| formula | case | functional | remark | result |
|---|---|---|---|---|
| bare W(110) | reaction AlEt3 → C6H14Al* + H* (by C-H scission; AlEt3 = triethylaluminium) at a full inhibitor layer of butanethiol (bound by BuSH → C4H9S* + ½ H2; 6.1 per nm²), 1.48 nm² cell, gas at 10 Pa | transition-state theory on optB88-vdW//r²SCAN+rVV10 | not checked against measurements; from a constrained structure, not a true saddle; the final products' energy is unknown; with estimated vibrations | common logarithm of the net per-site reaction rate in s⁻¹ at 150 °C, competition from other reactions ignored -42.1; common logarithm of the net per-site reaction rate in s⁻¹ at 250 °C, competition from other reactions ignored -34.7; common logarithm of the net per-site reaction rate in s⁻¹ at 350 °C, competition from other reactions ignored -29.6 |
| Ru (0001), bare | reaction Hf(NMe2)4 → C8H23HfN4* + H* (by C-H scission; Hf(NMe2)4 = tetrakis(dimethylamido)hafnium) at a full inhibitor layer of (diethylamino)trimethylsilane (bound by SiMe3(NEt2) → SiC7H18N* + ½ H2; 1.9 per nm²), less one molecule per cell,, 1.57 nm² cell | r²SCAN+rVV10 | an unconfirmed saddle | TS bond length of the reacting C–H pair 1.52 Å; TS bond length of the reacting H–Ru pair 1.65 Å; TS bond length of the reacting C–Ru pair 2.29 Å |